{"compound": "elementary step CH2CHCH(CH2)O* + * → CH2CHCHCH2* + O* on Mo(110)", "method": "rev-vdW-DF2", "remark": "this method missed its lab check", "activation barrier from the adsorbed reactant [eV]": 0.08}
{"compound": "reaction (Cp)* → cyclo[CCHCHCHCH]* + H* on Si-terminated CoSi2(111) precovered with 2.0 Co(Cp) per nm²", "system": "simulation cell of 1.49 nm² in the surface plane", "method": "rev-vdW-DF2", "remark": "this method missed its lab check on clean surfaces' barriers", "activation barrier from the adsorbed reactant [eV]": 0.47, "reverse activation barrier from the separately adsorbed products [eV]": 0.71}